First-principles data

crystal	symmetry	system	theory	result
In$_2$Ga$_2$AlAs$_5$	R3m	+3% biaxial strain in the (0001) plane	DFT-PBEsol	length of lattice vector a 4.251 Å; lattice parameter c 49.90 Å; calculated density 4.916 g/cm³; mean NN distance 2.518 Å; shortest As–X distance (X in the first shell) 2.451 Å; longest As–X distance (X = first-shell neighbor) 2.639 Å
Mg$_2$ZrTiS$_6$	R3	-1% uniaxial strain along [11-20]	DFT-PBE	length of lattice vector a 6.357 Å; lattice parameter c 17.52 Å; calculated density 3.110 g/cm³; mean NN distance 2.471 Å; shortest Ti–X distance (X in the first shell) 2.392 Å; longest Ti–X distance (X = first-shell neighbor) 2.515 Å